Calculated properties

thermal ALD of Ru on Ru(0001) from Ru(chd)(CO)3, then O2, then NH3 (doses: 10 Pa for 2 s then 100 Pa for 10 s then 100 Pa for 10 s, with 5 s purges, chd: 1,3-cyclohexadiene) was studied in a mean-field microkinetic model on rev-vdW-DF2 (worse than guessing on published processes) (remark: this model missed its lab check; the model has no sink for the precursor's carbon, so any that stays limits growth; rests on which adsorbates are assumed to crowd each other; the precursor may go on decomposing, so the real window may end far lower; the film may be impure; by-products leave only because the model's crowding weakens their binding), where its lowest temperature of the ALD window (scanned from 50 to 400 °C) equals 50 °C.

Within a mean-field microkinetic model on RPBE//rev-vdW-DF2 (worse than guessing on published processes), Rh thermal ALD on Rh(211) (precursor: Rh(C5H5)(C2H4)2, reactant: H<sub>2</sub>O) (doses: 10 Pa for 2 s then 100 Pa for 10 s, with 5 s purges) (remark: this model missed its lab check; every site acts as a step edge in the model; the precursor already loosens a ligand as it lands; the model has no sink for the precursor's carbon, so any that stays limits growth) is found to have a lowest temperature of the ALD window (scanned from 50 to 400 °C) of 250 °C.

Within a mean-field microkinetic model on r2SCAN+rVV10//rev-vdW-DF2 (worse than guessing on published processes), thermal ALD of Ir on Ir(111) from Ir(EtCp)(chd), then H2 (doses: 10 Pa for 2 s then 100 Pa for 10 s, with 5 s purges, chd: 1,3-cyclohexadiene) (remark: this model missed its lab check; the model has no sink for the precursor's carbon, so any that stays limits growth) is found to have a lowest temperature of the ALD window (scanned from 50 to 400 °C) of 325 °C.